DFT results

- bixbyite In2O3, Tc_In, charge +3, spin 1/2, on the In site with 6 O at a mean 2.19 Å, about C2 symmetry, nucleus: In with 6 O at 2.10 to 2.39 Å, 3.92 Å from the atom with the most spin, mean of 2 alike: PBEsol on HSE06 geometries (remark: the sign means little, as η is near 1) quadrupole coupling eQVzz/h of ¹¹⁵In -169 MHz
- monoclinic HfO2 [P21/c], In on Hf's site next to La on Hf's site, charge -1, spin 1/2, about C1 symmetry, nucleus: In with 6 O at 2.08 to 2.26 Å, part of the defect, 2.69 Å from the atom with the most spin: DD-PBE0 on HSE06 geometries (remark: this charge is never the stable one) quadrupole coupling eQVzz/h of ¹¹⁵In -83.6 MHz, net spin on the atom (in its Voronoi cell) -0.005 electrons
- indium gallium zinc oxide InGaZnO4 [P2/m], Mg_Zn–Li_Zn complex, Ga and Zn ordered in rows, charge 0, spin 1/2, about C1 symmetry, nucleus: In with 6 O at 2.14 to 2.26 Å, 3.11 Å from the atom with the most spin: HSE06 quadrupole coupling eQVzz/h of ¹¹⁵In 209 MHz, field-gradient asymmetry η 0.57, net spin on the atom (in its Voronoi cell) -0.003 electrons, net s spin on the atom (in its PAW sphere) -0.001 electrons, net p spin on the atom (in its PAW sphere) -0.002 electrons
- β-Ga2O3, In_Ga–Ca_Ga complex, charge +1, spin 1, on the Ga site with 6 O at a mean 2.00 Å and the Ga site with 6 O at a mean 2.00 Å, about C1 symmetry, nucleus: In with 6 O at 2.07 to 2.22 Å, part of the defect, 3.76 Å from the atom with the most spin: DD-PBE0 on HSE06 geometries quadrupole coupling eQVzz/h of ¹¹⁵In 127 MHz, net spin on the atom (in its Voronoi cell) 0.000 electrons